First-principles data

formula  system  functional  remark  ⁶⁹Ga A-tensor eigenvalue of least magnitude [MHz]  gallium-69 hyperfine parameter along the principal axis of second-strongest coupling [MHz]  largest-magnitude principal value of the ⁶⁹Ga hyperfine tensor [MHz]
wurtzite GaN  Mn<sub>Ga</sub>–F<sub>N</sub> complex, charge -1, spin 5/2, about C1 symmetry, nucleus: Ga with 4 N at 1.91 to 1.96 Å, 3.19 Å from the atom with the most spin  HSE06  the isotropic part lacks core polarization  8.49  9.19  10.9